Simulation summary

transition-state theory on ωB97M-V//r2SCAN+rVV10 with a CCSD(T) cluster correction gives the reaction O-H* + Si(nPr)Cl3 → O-SiCl3* + C3H8 (first ligand exchange) on amorphous SiO2 with a surface OH concentration of 4.1 per nm² (lateral cell area of 1.45 nm²) (remark: r2SCAN+rVV10 missed its lab check on barriers; one patch of a glass that a learned potential made) a log10 of the rate in s⁻¹ per unoccupied site for gas-phase reactant at 1 Torr crossing the barrier at 100 °C of -20.0, a log10 of the rate in s⁻¹ per unoccupied site for gas-phase reactant at 1 Torr crossing the barrier at 200 °C of -16.0, a log10 of the rate in s⁻¹ per unoccupied site for gas-phase reactant at 1 Torr crossing the barrier at 300 °C of -13.3, a log10 of the rate in s⁻¹ per unoccupied site for gas-phase reactant at 1 Torr crossing the barrier at 400 °C of -11.5, a log10 of the rate coefficient in s⁻¹ for crossing the barrier out of the adsorbed state at 100 °C of -17.7 and a log10 of the rate coefficient in s⁻¹ for crossing the barrier out of the adsorbed state at 200 °C of -11.4. transition-state theory on HSE06-D3(BJ)//r2SCAN+rVV10 gives the etch step (*Si)2(*SiF)SiF + HF(g) → (*Si)(*SiF)SiF2 + *SiH (HF breaking the Si-Si back bond) on (2×1)-reconstructed Si(100) carrying one F on every dimer atom (A = 1.18 nm² per surface cell) (remark: r2SCAN+rVV10 missed its lab check on barriers) a base-10 logarithm of the forward rate per unoccupied site in s⁻¹, from the gas at 1 Torr, 25 °C of -18.8, a base-10 logarithm of the forward rate per unoccupied site in s⁻¹, from the gas at 1 Torr, 250 °C of -9.4, a base-10 logarithm of the forward rate per unoccupied site in s⁻¹, from the gas at 1 Torr, 600 °C of -4.4, a log10 of the unimolecular rate constant in s⁻¹ at 25 °C, adsorbed state to transition state of -14.1, a log10 of the unimolecular rate constant in s⁻¹ at 250 °C, adsorbed state to transition state of -2.8 and a log10 of the unimolecular rate constant in s⁻¹ at 600 °C, adsorbed state to transition state of 3.2.